Simulation summary

Na2Mg(SO3)2·2H2O in P-1; r2SCAN and r2SCAN+rVV10; high-frequency dielectric constant 2.41; ionic contribution to the dielectric constant 2.61; n 1.55; linear birefringence 0.101; optical reflectivity at photon energies below E_g 0.047; electronic polarizability 14.4 Å³ per formula unit
Ba2AsF7 in C2/c; HSE06; high-frequency dielectric constant 2.39; n 1.55; linear birefringence 0.051; optical reflectivity at photon energies below E_g 0.046; electronic polarizability 12.7 Å³ per formula unit